Computed values

BiO₃Sc (space group Pnma), (100) surface, 8.8 Å thick film by PET-OMAD-S (machine-learned potential) => surface energy 0.92 J/m²
Hf₃S₄Se₆Zr₂, Sb substitutional on Hf (SbHf) (next to 6 Se) in a sheet, on 1 of 6 sublattice sites by LDA (remark: doubtful) => work function 6.21 eV
Al₄CuRh₃ (space group Pmmm), neutral Al vacancy (VAl) (next to 4 Cu and 4 Rh), 32 atoms per supercell by HSE06 => density of states within about 0.4 eV of the Fermi level 0.309 states/eV per atom
TiMo3 (space group Cmmm), neutral Mo vacancy (next to 6 Mo and 2 Ti), 36-atom cell by r2SCAN => mean outward shift of the defect site's first shell of neighbours -0.053 Å, largest shift of a host atom 0.137 Å
CoRhV₆ (space group Pm3̄), Ir substitutional on Co (Ir_Co), on 1 of 4 sublattice sites by HSE06 => substitution energy -2.36 eV
Ga₂MnRh₃ (space group P3̄m1) by PBEsol => lattice constant a 4.226 Å, lattice constant c 5.188 Å
CoC4N2H4Cl2, sheet by PBEsol (remark: doubtful) => electron affinity 4.05 eV
Zn2GeSiP4 (space group I-4) by SCAN => calculated widest gap near the Fermi level 1.430 eV, calculated gap between filled and empty levels 1.430 eV
AlCsTe₂ (space group I4/mcm), (100) surface, 9.0 Å thick film by MGGAC => electron affinity 2.50 eV
Rb5KAsBi (space group P3m1) by SCAN+rVV10 => energy of mixing from K6AsBi and Rb6AsBi in the P-6m2 structure 7.827 meV/atom
Au8Ag3Ga2 (space group Cmmm), neutral Au interstitial, 26-atom cell, from the pure elements by HSE06 (remark: doubtful: it includes the strain energy of another functional's geometry) => formation energy -0.33 eV
CuSn2 (space group Fm-3m), (110) surface, 11.3 Å film by r²SCAN+SOC (remark: doubtful) => density of states within about 0.2 eV of the Fermi level 0.473 states/eV per atom
HgS₃Zn₂ (space group Fdd2), (010) surface, 17.6 Å thick film by r2SCAN => electron affinity 4.39 eV
BaF₆InV (space group P3m1), neutral vanadium self-interstitial, relative to the pure elements, supercell of 27 atoms by PBEsol => formation energy 2.04 eV
MgCdZn2Te4 (space group Amm2), Ga substituting for Zn, 1 in 8 by HSE06 (remark: doubtful: it includes the strain energy of another functional's geometry) => substitution energy 1.34 eV
Mo₄TaTi₂W₂ (space group C2/m), (001) surface, 13.4 Å thick film by MACE-MPA-0 (machine-learned potential) => surface energy 2.67 J/m²
I₃In₂Na (space group Immm), (001) surface, 14.3 Å thick film by HSE06 => surface energy 0.09 J/m²
CuGaN₂Ti₄ (space group P6̄m2), neutral antisite Ga on the N sublattice (GaN), 32 atoms per supercell by PBEsol => density of states within about 0.4 eV of the Fermi level 0.596 states/eV per atom
Ta₃V (space group Fm3̄m), (110) surface, 9.1 Å thick film by r²SCAN+rVV10 => density of states within about 0.2 eV of the Fermi level 1.342 states/eV per atom
Zr3S2Se4 (space group C2/m), sheet, 3 layers by LDA => calculated band gap 0.42 eV
Al₅Sb₃Se₃ (space group Pmm2), Si substitutional on Al (SiAl) (next to 3 Sb and 1 Se), 5% Si-doped by HSE06 => calculated widest gap near the Fermi level 1.425 eV, calculated gap between filled and empty levels 0.000 eV
In4AsSb3 (space group P-1), neutral In-on-Sb antisite (site 1 of 2), 32-atom cell by HSE06 => density of states within about 0.4 eV of the Fermi level 0.420 states/eV per atom
Fe2Co3Pd3 (space group P3m1), Li substituting for Pd (next to 6 Co and 6 Pd), 16.7% Li by PBEsol => lattice constant a 2.626 Å, lattice constant c 16.56 Å, mean distance from the doped site to its 12 nearest neighbours 2.633 Å, change in volume per atom -0.743 %
Hf2TiSiGe (space group Pmc21) by PBEsol => density of states within about 0.4 eV of the Fermi level 0.778 states/eV per atom, shear modulus (Hill average) 100.1 GPa, Young's modulus (Hill average) 245.4 GPa, highest zone-centre vibration of the computed cell 388.8 cm⁻¹, energy of mixing from Hf2TiSi2 and Hf2TiGe2 in the P4/mbm structure 1.280 meV/atom, Poisson's ratio (Hill average) 0.226